Simulation summary

With r2SCAN meta-GGA, we obtain for Y2Mo3O12 (yttrium molybdate) in #113 a number of electrons in occupied 4d states per Y atom of 1.1, a VBM-referenced center of mass of the occupied Y 4d partial DOS of -2.75 eV, a number of electrons in occupied 4d states per Mo atom of 3.4, a VBM-referenced center of mass of the occupied Mo 4d partial DOS of -3.56 eV, a number of electrons in occupied 2p states per O atom of 4.8 and a VBM-referenced center of mass of the occupied O 2p partial DOS of -1.86 eV.